amorphous HfO2 with 6.7 OH/nm², reaction [C6H6N]* + GaCl3 → Cl* + [C6H6N]GaCl2 at a full inhibitor layer of aniline (bound by aniline + OH* → C6H6N* + H2O; 4.2 per nm²), in-plane cell area 1.19 nm², pressure of the gas 10 Pa by transition-state theory on HSE06-D3(BJ)//r2SCAN+rVV10 (remark: not checked against measurements; in the adsorbed product the ligand only bridges to the surface; one patch of a glass that a learned potential made; with estimated vibrations) -> EA (Arrhenius) for volatile product desorption at 250 °C 1.16 eV, log10 k in s⁻¹ for the product desorption step at 250 °C 8.4
bare Cu(111) surface, reaction [C4H11O3Si]H* + HfCp(NMe2)3 → [C4H11O3Si]Hf(C5H5)(NMe2)2* + HNMe2 (HfCp(NMe2)3 = (cyclopentadienyl)tris(dimethylamido)hafnium) at a full inhibitor layer of butyltrihydroxysilane (bound by Si(nBu)(OH)3 → SiC4H11O3* + ½ H2; 5.4 per nm²), less one molecule per cell,, in-plane cell area 1.48 nm², pressure of the gas 10 Pa by transition-state theory on r2SCAN+rVV10 (remark: not checked against measurements; from a constrained structure, not a true saddle; the final products' energy is unknown; the reference layer relaxed to a lower form; with estimated vibrations) -> log10(r_net / s⁻¹) per site at 150 °C, competing reactions neglected -27.7, log10(r_net / s⁻¹) per site at 250 °C, competing reactions neglected -22.9, log10(r_net / s⁻¹) per site at 350 °C, competing reactions neglected -19.6
bare Ru(0001), H2 adsorbed on a full inhibitor layer of 2,2,6,6-tetramethyl-3,5-heptanedione (enol) (bound by Hthd → C11H19O2* + ½ H2; 1.9 per nm²), 1.57 nm² cell by r2SCAN+rVV10 -> shortest hydrogen–ruthenium distance, from the molecule to the surface 1.73 Å, largest relative increase in intramolecular H–H bond length on adsorption 20 %, Bader charge of the adsorbate -0.01 e
bare W(110) surface, reaction MoO2(acac)2 → C10H13MoO6* + H* (by C-H scission; MoO2(acac)2 = bis(acetylacetonato)dioxomolybdenum) at a full inhibitor layer of (dimethylamino)trimethylsilane (bound by SiMe3(NMe2) → SiC5H14N* + ½ H2; 2.0 per nm²), surface cell area 1.48 nm² by r2SCAN+rVV10 (remark: not checked against measurements) -> transition-state energy relative to the separated reactants 0.14 eV, transition-state energy relative to the adsorbed state 2.79 eV, change in transition-state energy on inhibition, inhibited minus uninhibited, most favourable site on each surface 6.44 eV, ΔE, separated reactants → adsorbed products -0.67 eV
dried amorphous SiO2 surface exposing strained Si sites (free OH density 1.4 nm⁻²), reaction HfCl4 → HfCl3* + Cl* (opening one of the surface's Si-O bonds), in-plane cell area 1.45 nm², pressure of the gas 10 Pa by transition-state theory on r2SCAN+rVV10 (remark: this method missed its lab check on sticking probabilities; a higher saddle may lie on the way; one patch of a glass that a learned potential made; the slab has a lower form) -> Arrhenius Ea of the reaction from the adsorbed state at 250 °C 0.23 eV, log10(ν / s⁻¹) of the reaction out of the adsorbed state at 250 °C 12.9, common logarithm of the forward reaction rate coefficient (per second, from the adsorbed state) at 250 °C 10.6, log10(k_−1/s⁻¹) for the reverse step at 250 °C -6.6, log10 of the probability of reaction per gas-surface collision at 250 °C 0.0
amorphous Al2O3 bearing 7.2 fluorine atoms per square nanometer, reaction F* + HfCl4 → Cl* + HfFCl3, in-plane cell area 1.11 nm², pressure of the gas 10 Pa by transition-state theory on rev-vdW-DF2//r2SCAN+rVV10 (remark: this method missed its lab check on sticking probabilities; a higher saddle may lie on the way; a lower path may exist; includes a rearrangement of the surface; one patch of a glass that a learned potential made; other bonds change too; the saddle may be that of another motion; the slab has a lower form) -> common logarithm of the forward reaction rate coefficient (per second, from the adsorbed state) at 250 °C 7.5, log10 of the gross forward rate per site in s⁻¹ at 250 °C, not corrected for the reverse reaction 3.4
amorphous MoO3 with an OH density of 4.1 nm⁻², as a model of native Mo oxide, H2 adsorbed on a full inhibitor layer of bis(dimethylamino)dimethylsilane (bound by SiMe2(NMe2)2 + H* → SiC4H12N* + C2H7N; 2.0 per nm²), surface cell area 1.46 nm² by r2SCAN+rVV10 (remark: one patch of a glass that a learned potential made) -> change in the cell's dipole moment on adsorption (positive if its positive end points outward) 0.01 e Å, zero-point correction to the adsorption energy, ΔE_ZPE 0.06 eV, harmonic-limit adsorption entropy at 250 °C, 1 bar -80 J/(mol K)
clean TiN(100) surface, reaction Mn(iPr-amd)2 → Mn(iPr-amd)* + iPr-amd* (Mn(iPr-amd)2 = bis(N,N'-diisopropylacetamidinato)manganese) at a full inhibitor layer of aniline (bound by aniline → C6H6N* + ½ H2; 4.5 per nm²), in-plane cell area 1.78 nm², pressure of the gas 10 Pa by transition-state theory on r2SCAN+rVV10 (remark: not checked against measurements; a structure isn't fully relaxed; a surface atom is drawn up, over an unknown barrier; from a constrained structure, not a true saddle; the final products' energy is unknown; with estimated vibrations) -> log10(r_net / s⁻¹) per site at 150 °C, competing reactions neglected -86.2, log10(r_net / s⁻¹) per site at 250 °C, competing reactions neglected -70.6, log10(r_net / s⁻¹) per site at 350 °C, competing reactions neglected -60.0